First-principles data

InScSeTe2 (R-3m, no. 166), R-3m-ordered, unlike-pair fraction 33%
functional: GAM
remark: doubtful: it includes the strain energy of another functional's geometry
total energy minus that of the R-3m configuration in which 0% of pairs are unlike: 8.782 meV/atom